| compound | symmetry | case | experimental value | theory | result |
|---|---|---|---|---|---|
| ScZrN2 (scandium zirconium nitride) | I41/amd | - | - | r²SCAN | D_calc 5.83 g/cm³; signed distance to the hull of all other phases (positive above) -5 meV atom⁻¹; cohesive energy (E_coh) 6.93 eV atom⁻¹; electronic density of states at the Fermi level N(E_F) 0.24 per eV per atom |
| Mg2Ir2Si (magnesium iridium silicide) | C2/c | nonmagnetic calculation | - | r²SCAN | D_calc 8.92 g/cm³; cohesive energy (E_coh) 5.10 eV atom⁻¹; electronic density of states at the Fermi level N(E_F) 0.18 per eV per atom |
| K4GeV7O20 | Pc | - | - | r²SCAN+U | D_calc 3.24 g/cm³; signed distance to the hull of all other phases (positive above) 23 meV atom⁻¹ |
| LaCuSe2 (lanthanum copper selenide) | P21/c | - | density = 6.65 g/cm³ (monoclinic, X-ray) | PBE | D_calc 6.35 g/cm³; cohesive energy (E_coh) 4.58 eV atom⁻¹ |